Compound & Space group & Case & Method & Remark & Surface energy [J/m²] \\
\hline
TaW4 & I4/m & (100) surface, 7.1 Å film & HSE06 & doubtful: it includes the strain energy of another functional's geometry & 4.04 \\
AlB2-type CrB2 & P6/mmm & (10-11) surface, 7.7 Å film & GGA-PBEsol & - & 1.56 \\
Cd$_{3}$Zn$_{2}$S$_{2}$Te$_{3}$ & R3m & (11-20) surface, 8.5 Å slab & Stillinger-Weber (force field) & - & 0.64 \\
CaMgIn & P4/nmm & (001) surface, 16.4 Å slab & HSE06 & doubtful: it includes the strain energy of another functional's geometry & 0.51 \\